First-principles data

Crystal & System & Functional & Remark & Result \\
\hline
densified glassy SiO$_2$ & reaction Si-O + HCl → Si-Cl + H-O of one molecule with one Si-O bond, TS structure for a 1.62 Å scissile bond chosen as representative, where the attacked silicon has 4 O ligands and the leaving oxygen binds 2 Si at 139° to the bond & r2SCAN+rVV10 & the glass is a bond-switching model; the attacked bond doesn't fully break & Bader effective charge of the Si being attacked 3.25 e; q$_{Bader}$(leaving O) -1.55 e; q$_{Bader}$(Cl of the molecule) -0.65 e; partial charge (Bader) on the transferred H 0.59 e \\
non-crystalline SiC hydrogenated to 42 at.% H (cell formula Si$_{40}$C$_{44}$H$_{60}$) & reaction Si-C + HBr → Si-Br + H-C of one molecule with one Si-C bond, at one 1.88 Å bond picked for a low transition state, with the attacked Si bonded to 3 C and 1 Si, and the leaving C to 2 H and 2 Si at angles of 111°, 111° and 112° to the bond, with the molecule beside it, before it reacts & r2SCAN+rVV10 & the glass is a bond-switching model & Bader effective charge of the Si being attacked 2.10 e; q$_{Bader}$(leaving C) -1.38 e; q$_{Bader}$(Br of the molecule) -0.24 e; partial charge (Bader) on the transferred H 0.20 e \\